1. initially clean Mo(110) with 1.2 H atoms added per nm², recoil ejection of Mo from the surface, kick along the outward normal to the Mo atom, which has 10 Mo-Mo and 1 Mo-H bonds to the surface and lies 1.11 Å below the highest atom, 0.84 nm² cell at 0 K, one trajectory after a recoil of 7.981 eV: r2SCAN molecular dynamics instantaneous restoring force experienced by Mo at time 13.99 fs 2.76 eV/Å, instantaneous restoring force experienced by Mo at time 27.19 fs 2.26 eV/Å, instantaneous restoring force experienced by Mo at time 42.59 fs 2.37 eV/Å, instantaneous restoring force experienced by Mo at time 60.19 fs 2.20 eV/Å, instantaneous restoring force experienced by Mo at time 79.99 fs 1.96 eV/Å, instantaneous restoring force experienced by Mo at time 106.39 fs 1.45 eV/Å